Simulation summary

- Hf(OtBu)4 adsorbed on Ru(0001), with a quarter layer of O in hcp hollows (2×2), molecularly adsorbed at 0.57 per nm²: r2SCAN+rVV10 (remark: a bond of the surface opens) shortest O-Ru bond length between adsorbate and surface 2.23 angstrom, shortest Hf-O bond length between adsorbate and surface 2.17 angstrom, largest change in Hf-O bond length on adsorption 0.286 angstrom, largest change in C-O bond length on adsorption 0.056 angstrom, largest change in C-H bond length on adsorption 0.020 angstrom